Si (Fd-3m), ordered alloy with Ti on 1 of 16 Si sites, charge-neutral Si15Ti cell with F-43m symmetry, sheared on the (111) plane in the [11-2] direction, remaining stresses relaxed to zero by r2SCAN (remark: the structure may change to another form before the highest stress) → Cauchy shear stress τ under 28% shear deformation 5.99 GPa
AlN (P63mc), ordered alloy with Ga on 1 of 4 Al sites, wurtzite phase, neutral P3m1 Al3GaN4 cell with complete (0001) layers of Ga, sheared on the (10-10) plane in the [-12-10] direction, remaining stresses relaxed to zero by RPBE → Cauchy shear stress τ under 21% shear deformation 17.9 GPa, Cauchy shear stress τ under 24.5% shear deformation 18.4 GPa, Cauchy shear stress τ under 28% shear deformation 17.9 GPa